DFT results

Task: estimate the RPBE-D3//r²SCAN+rVV10 result for F2-adsorbed α-quartz SiO2 (0001) surface, 9.7 geminal silanol groups/nm² (adsorbed without dissociation, 0.70/nm²) (remark: the same calculation in r2SCAN+rVV10 missed its lab check; at best metastable, as a reacted form is lower in r2SCAN+rVV10).
Answer: adsorption energy (negative if bound) -0.06 eV